- Sc at the coincidence interface of Mo(110) with Ru(0001), most stable site, one solute atom per 1.05 nm², matched at 15:16 surface cells, rotated by 24.7°, Ru strained by 3% and 0.9%: r2SCAN meta-GGA (remark: an idealized interface, with no sites tried inside the Ru) shortest Sc-Ru distance from the solute 2.60 Å, shortest Sc-Mo distance from the solute 2.78 Å, Bader charge of the Sc solute 1.43 e, Voronoi volume of the Sc solute 16.6 Å³